DFT results

MgTa2S6 [C2/m, #12]; DFT (PBEsol); static dielectric constant 16.7
TiTa2 [I4/mmm, #139], keeping the TiV2 lattice; DFT (PBEsol); mean density of states in a window of roughly ±0.2 eV centred on E_F 1.482 states/eV per atom; average Fermi velocity 4.287 10⁵ m/s; direction-averaged ω_p 8.619 eV; intraband plasma energy for polarisation parallel to the basal plane 9.087 eV; ħω_p,c 7.596 eV; product of resistivity and electron mean free path, averaged over directions 3.599 10⁻¹⁶ Ω m²